Calculations on InAl₂P₂N in No. 156 with DFT (PBE) yield a lowest optical phonon frequency at Γ (imaginary shown as negative) of 61.55 cm-1.
Calculations on BaBe₃O₄ in No. 190 with r2SCAN meta-GGA yield a lowest optical phonon frequency at Γ (imaginary shown as negative) of 88.72 cm-1.
Calculations on a freestanding sheet of MoS₂ (biaxially strained in plane by -1.6%) with PET-OMAD-S (machine-learned potential) yield a lowest optical phonon frequency at Γ (imaginary shown as negative) of 273.7 cm-1.
Calculations on stannite Cu₂ZnSnSe₄ with MACE-MPA-0 (machine-learned potential) yield a lowest optical phonon frequency at Γ (imaginary shown as negative) of 56.91 cm-1.
With PET-OMAD-S (machine-learned potential), we obtain for ScPS4 in I-4 (remark: doubtful: it relaxed to a cell whose proportions differ from the given one's by over 8%) a lowest optical phonon frequency at Γ (imaginary shown as negative) of 96.92 cm-1.
With MACE-MPA-0 (machine-learned potential), we obtain for Co₃Pt₂ in No. 12 a lowest optical phonon frequency at Γ (imaginary shown as negative) of 119.0 cm-1.
With PBE+D3(BJ), we obtain for 2H-SnS2 in P-3m1 (+1% uniaxial strain along [1-100], other dimensions held) a lowest optical phonon frequency at Γ (imaginary shown as negative) of 194.8 cm-1.
With DFT (PBEsol), we obtain for rutile TiO2 in P42/mnm a lowest optical phonon frequency at Γ (imaginary shown as negative) of 89.27 cm-1.